Calculated properties

Mg3Cd2ZnTe6 (No. 115), neutral missing Cd atom, 48-atom simulation cell by HSE06 -> calculated E_LUMO − E_HOMO 0.000 eV
TiMo11 (No. 65), (010)-oriented surface, 6.6 Å thin film by r2SCAN -> workfunction 4.79 eV
Au2Cu (P-62m), neutral Cu vacancy (site 2 of 2), 27-atom cell by LDA -> density of electronic states g(E) within roughly 0.4 eV on either side of the Fermi level 0.308 states/eV per atom
Ca2NI (No. 194), neutral missing I atom, 32-atom simulation cell by PBEsol (remark: doubtful: the moment doesn't fit the electron count, so bands are partly filled on this k-mesh) -> total spin magnetic moment of the cell 0.778 μ_B, largest atomic spin magnetic moment 0.015 μ_B
Hf2ZrIn3 (No. 65), (010)-oriented surface, 19.7 Å thin film by r2SCAN -> surface energy per unit area 1.42 J/m^2
Na2GaBO4 (No. 82) by PBEsol -> compression modulus 102 GPa
Sr2MgAu (No. 123) by TASK -> density of electronic states g(E) within roughly 0.2 eV on either side of the Fermi level 0.702 states/eV per atom
Hf5CdSi4 (No. 74), large pair separation by HSE06 (remark: doubtful: it includes the strain energy of another functional's geometry) -> pair interaction energy (negative = attractive) 0.553 eV
Mn6Ge2P (P-62m), (10-10) surface, 5.5 Å film by r2SCAN -> nearest-neighbor distance averaged over all atoms 2.413 Å, extent of the slab's atomic coordinates along the surface normal 4.103 Å, shortest interatomic contact 2.322 Å
Pt4Co3NiGa4 (No. 2) by PBEsol -> total magnetic moment per atom 0.28 μB/atom
Ta5Co (No. 65), (100)-oriented surface, 9.1 Å thin film by PBEsol -> density of electronic states g(E) within roughly 0.2 eV on either side of the Fermi level 0.960 states/eV per atom
La4CoPd (No. 10) by r2SCAN -> density of electronic states g(E) within roughly 0.4 eV on either side of the Fermi level 0.965 states/eV per atom